Calculated properties

formula & space group & functional & remark & calculated band gap [eV] & measured \\
\hline
Mg8Cd8OTe3Se12 & C2 & DD-RSH-CAM with spin-orbit coupling & - & 2.41 & - \\
FeGa2(PO4)3 & No. 5 & r2SCAN+U & - & 3.31 & - \\
Mg16Cr7N24Te & No. 6 & HSE06 & - & 0.99 & - \\
Sc3MgCo2 & No. 123 & r²SCAN & - & 0.00 & - \\
La16Pd15GeSb32 & No. 121 & r²SCAN & - & 0.00 & - \\
LiRh2Zn3 & Cmmm & r²SCAN & - & 0.00 & - \\
Ba3La4O9 & No. 146 & HSE06 & - & 4.38 & - \\
Ba6ZrO8 & Fm-3m & HSE06 & - & 4.00 & - \\
Sc3ZrO6 & No. 206 & r2SCAN+rVV10 & - & 0.45 & - \\
PrInO3 & P63cm & HSE06 & 4f levels left out & 3.56 & - \\
orthorhombic calcium fluoride & - & HSE06 & - & 10.02 & CaF2 (Fm-3m): band gap 12.6 eV \\
ScAgPo2 & P3m1 & r2SCAN+rVV10 & - & 0.55 & - \\
Sc4Co3Pt & No. 47 & r²SCAN & - & 0.00 & - \\
indium niobate & No. 13 & DD-RSH-CAM with spin-orbit coupling & - & 5.87 & - \\
AgZn2BO4 & No. 31 & HSE06 & - & 2.40 & - \\
Y8Ni8RuBi7 & F-43m & HSE06 & - & 0.51 & - \\
BaAg3Al5 & No. 63 & r²SCAN & - & 0.00 & - \\
AgVF6 & No. 12 & HSE06 & - & 2.17 & - \\
Pb2Bi2Te5 & No. 164 & HSE06 & - & 1.02 & - \\
ZnGaPS & No. 160 & r²SCAN & - & 2.28 & - \\
HgCd3S4 & No. 121 & DD-r2SCANH with spin-orbit coupling & - & 2.00 & - \\
Lu8Bi7TaO32 & No. 5 & HSE06 & - & 2.46 & - \\
PdP4F12 & No. 217 & DD-r2SCANH with spin-orbit coupling & - & 8.40 & - \\
ScTi15S32 & No. 166 & r2SCANh & - & 0.00 & - \\
NiSc7W12O48 & P1 & r²SCAN & - & 0.62 & - \\
SrAg2In2 & Pnma & HSE06 & - & 0.00 & - \\
stannite CuZn2GaSe4 & No. 121 & HSE06 & - & 1.85 & - \\
Zr3Al2N & No. 213 & HSE06 & - & 0.00 & - \\
BeSnAsP & No. 9 & G0W0 with spin-orbit coupling & - & 1.53 & - \\
CuHgSI & Pna21 & HSE06 & - & 1.75 & - \\
Sm2GeB2O8 & No. 60 & HSE06 & 4f levels left out & 6.66 & - \\
Cd2TeSe & No. 160 & HSE06 & - & 1.06 & - \\